Computed values

hexagonal vanadium mononitride (P6̄m2), cobalt impurity atoms dissolved, element-rich limits at μ_i = μ_i(pure element) or where a vacancy formation energy reaches zero, other compounds neglected; r²SCAN (remark: this method missed its lab check; this route is in doubt); equilibrium activation energy Q for diffusion via N vacancies in the V-rich limit, measured from its lowest-energy site: 5.17 eV; Q (V_N mechanism, equilibrium, N-rich, from the most stable site): 13.30 eV
single gas-phase pair of neutral Cl and Lu atoms, lowest electronic state found, unrestricted calculation; scalar-relativistic r2SCAN; twice the total spin projection (2S_z) at 0.7 Å: 0.00; twice the total spin projection (2S_z) at 0.8 Å: 0.00; twice the total spin projection (2S_z) at 0.9 Å: 2; twice the total spin projection (2S_z) at 1.2 Å: 2; twice the total spin projection (2S_z) at 1.3 Å: 0.00; twice the total spin projection (2S_z) at 1.4 Å: 0.00
hydroxylated anatase TiO2(001), with 4.7 terminal OH per nm², surface Ti atom (bonded to 6 O; 1.5 Å below the adsorbate-free surface's top heavy atom) beside reacted MoF6 (split into F5MoO (with O from the slab, on Ti) and F (on Ti)), coverage 0.78 per nm²; PBEsol ΔSCF on r2SCAN+rVV10 geometries (remark: its lab check passed, but had no case like this; the real surface's full reconstruction is left out; its calibration, in a metal, may not carry over; other products may be lower; less sure for a transition metal in a compound); Ti 2p3/2 core-level binding energy (CLBE, from the surface's pre-adsorption vacuum level, aligned to one measured peak): 463.11 eV
gaseous Ge(NMe2)2, name: bis(dimethylamido)germanium; B2GP-PLYP-D3(BJ)//ωB97X-D3(BJ) (remark: not checked against measurements); IP_ad: 7.32 eV; EA_adiab: 0.00 eV; vertical electron detachment energy of the anion: 0.40 eV
cubic zirconium trialuminide (Pm3̄m), randomly distributed Zr vacancies, c = 5.8/100 per lattice site, or 23% relative to Zr sites only; GGA-PBEsol; typical nearest-neighbor distance d(Zr–Zr): 4.01 angstrom; typical shortest Zr–Al distance for each Zr atom: 2.84 angstrom; typical nearest-neighbor distance d(Al–Al): 2.78 angstrom
a-InZnO (In:Zn = 1:3), Zn atom (bonded to 5 O; 3.69 Å from the defect) at an O vacancy (charge 0; the missing O was bonded to 2 In and 2 Zn; nearest metals In at 1.4 Å, Zn at 2.1 Å, In at 2.7 Å, Zn at 3.2 Å and Zn at 3.3 Å); LAK on r2SCAN geometries (remark: such values missed their lab check; a learned potential made the glass; includes a lasting rearrangement of the glass); zinc-67 quadrupolar coupling C_Q: -18.8 MHz
reaction WF* + H* → W* + HF* on Si-terminated tetragonal WSi₂(112); RPBE//rev-vdW-DF2 (remark: a much lower path may exist); transition-state energy relative to the separately adsorbed reactants: 3.35 eV
a-InGaZnO₄ (low density, 5.53 g/cc), Ga atom (bonded to 4 O; 2.61 Å from the defect) at an O vacancy (charge +2; the missing O was bonded to 1 In, 1 Ga and 1 Zn; nearest metals Ga at 2.0 Å, Zn at 2.1 Å, In at 2.3 Å, Ga at 2.6 Å and Ga at 3.3 Å); HSE06 on r2SCAN geometries (remark: such values missed their lab check; a learned potential made the glass; includes a lasting rearrangement of the glass); ⁷¹Ga NMR quadrupolar coupling parameter C_Q: 16.1 MHz
zircon (ZrSiO₄), Al-for-Si substitution (Al_Si), charge -1, atom: Zr with 8 O at 2.14 to 2.30 Å, 3.0 Å from the defect; HSE06 ΔSCF on r2SCAN geometries (remark: such values missed their lab check, which had only other elements); binding-energy shift of the Zr 3d photoemission peak from its position in the defect-free material: -0.49 eV
magnesia, C-for-O substitution (C_O), charge -1, spin 1/2, about D3d symmetry, nucleus: Mg with 5 O at 2.10 to 2.17 Å and 1 C at 2.11 Å, 2.11 Å from the atom with the most spin, mean of 6 alike; PBEsol on HSE06 geometries; ²⁵Mg quadrupolar coupling constant C_Q: -10.5 MHz; Voronoi spin population of the atom: 0.027 electrons
amorphous In-Ga oxide (In:Ga = 3:1), O atom (neighbours Ga at 1.81 Å (which has 4 O), In at 2.12 Å (5 O), In at 2.16 Å (5 O); 3.39 Å from the defect) at an O vacancy (charge 0; the missing O was bonded to 4 In; nearest metals In at 1.9 Å, In at 2.1 Å, In at 2.3 Å, In at 3.0 Å and Ga at 3.2 Å); r2SCAN with a full core hole (remark: such values missed their lab check; a learned potential made the glass; it may ionize in a larger cell); O K-edge XAS onset shift vs. the same atom in the defect-free structure: -0.27 eV; O K-edge absorption centroid shift relative to the same atom without the defect: 0.20 eV
a-Si₃N₄ with 4.3 F/nm² and 4.3 NH/nm², reaction MoF6 → MoF5* + F* (opening one of the surface's Si-N bonds), 1.16 nm² periodic slab model; rev-vdW-DF2//r2SCAN+rVV10 (remark: not checked against measurements; its edge-sharing tetrahedra may be unusually reactive; one patch of a glass that a learned potential made; the slab has a lower form); adsorbed-product state energy with respect to the isolated reactants: -0.93 eV
equilibrium in water between reactants [TeOF(OH)₄]⁻ + HF and products [TeOF₂(OH)₃]⁻ + H₂O; DLPNO-CCSD(T)/CBS//B3LYP-D4 plus ωB97M-V/SMD solvation with no outer waters (remark: not checked against measurements, and ωB97M-V/SMD's mean absolute error on binding constants is 8.1 log units); decadic logarithm of K_eq at 25 °C: 4.1
reaction TaF5(g) + 5 [Al(CH3)2Cl]2(g) → Ta(s) + 5 Al(CH3)2F(g) + 5 Al(CH3)Cl2(g) + 5 CH3(g); r2SCAN+rVV10//rev-vdW-DF2 (remark: this method missed its lab check, putting depositions too far uphill); ΔE_elec of reaction: 14.59 eV; ΔG_rxn (200 °C, each gas at 1 bar): 6.61 eV; ΔG_rxn (300 °C, each gas at 1 bar): 5.12 eV; ΔG_rxn (400 °C, each gas at 1 bar): 3.64 eV
Pca2₁ ZrO₂ with 3.12% Te on the cation sites, no applied stress, one quasirandom Zr₃₁TeO₆₄ supercell, lowest-energy route found for polarity inversion of 32 f.u., path unconstrained; LDA (remark: not checked against measurements); ferroelectric switching barrier: 38.9 meV per formula unit
B-doped rocksalt Al₀.₆₇Sc₀.₃₃N with 2.08% of the cation sites substituted, fully relaxed Al₃₁Sc₁₆BN₄₈ supercell, one special quasi-random structure; r2SCAN+rVV10 (remark: this method missed its lab check); E − E_wz: 111.9 meV per formula unit
Dy-doped wurtzite GaN with Dy on 25% of cation sites, zero pressure, single Ga₃₆Dy₁₂N₄₈ SQS realization, uniform (no nucleation or domain walls) switching through the layered hexagonal structure; r²SCAN (remark: not checked against measurements); ferroelectric switching barrier: 327.8 meV per formula unit; energy of the switched state relative to the initial state, with the dopant sites unchanged: 9.3 meV per formula unit; spontaneous polarization P_s (half the switched charge along c): 113.9 μC/cm2
reaction Zn(Me-amd)* → Zn* + Me-amd* on Ir(111), Me-amd: N,N'-dimethylacetamidinate; rev-vdW-DF2 (remark: this method puts whole depositions too far uphill); reaction energy for separately adsorbed reactants and products: -0.34 eV
Ti adlayer on the Al-terminated Al₃Ti(110) surface, periodic surface cell of 1.4 square nanometres; rev-vdW-DF2 (remark: lies above a mixture of thinner and denser layers in rev-vdW-DF2; the program warned about an electronic state); adsorbate Bader charge, averaged over the adlayer, at 12.9 adsorbates/nm²: 0.30 e; electron work function at a surface coverage of 15.7 nm⁻²: 3.62 eV; adsorbate Bader charge, averaged over the adlayer, at 15.7 adsorbates/nm²: 0.20 e
CoSi (P213), free-standing 1.1 nm thick (100) film, 20 atomic layers, both faces Co/Si-terminated and cut 0.87 Å above the next Co/Si layer, 300 K, current along the more conductive in-plane <100> axis; PBEsol + non-self-consistent spin-orbit coupling on rescaled r2SCAN geometries (remark: not checked against measurements; functionals differ widely on its moments); Sharvin conductance per unit width: 4.98 G₀/nm; ballistic conductance per unit cross-sectional area: 0.352 ×10¹⁵ S/m²; conductance per unit cross section relative to bulk in the ballistic limit: 4.74; conductivity ratio σ/σ_bulk assuming equal, constant relaxation times: 3.73
NH₃* + F* → NH₂* + HF* step on the (100) surface of TiN with mixed N/Ti termination; rev-vdW-DF2 (remark: this method missed its lab check; freeing the products takes more than this barrier; a lower minimum lies just before the saddle; a reactant or product has no intact minimum); transition-state energy relative to the separately adsorbed reactants: 1.81 eV
gaseous CF4, name: carbon tetrafluoride; ωB97M-V//ωB97X-D3(BJ) (remark: not checked against measurements); ionization energy (adiabatic, cation in loosely held pieces): 14.34 eV
bare Mo(110) slab, reaction MoCl5 → MoCl4* + Cl* at a full inhibitor layer of butylphosphonic acid (bound by BuPO3H2 → PC4H10O3* + ½ H2; 5.9 per nm²), less one molecule per cell,, 1.54 nm² periodic slab model; r2SCAN+rVV10 (remark: not checked against measurements; an unconfirmed saddle; the adsorbed precursor is ionized, so this holds only at about one per cell; the inhibitors move aside, over an unknown barrier; the reference layer relaxed to a lower form); energy barrier with respect to the adsorbed state: 1.37 eV
Al/Ni-terminated NiAl(110) with adsorbed CH₃CH₂CHC; RPBE//rev-vdW-DF2 (remark: the same calculation in rev-vdW-DF2 missed its lab check); E_f (vs. CH₄(g), H₂(g)): 4.85 eV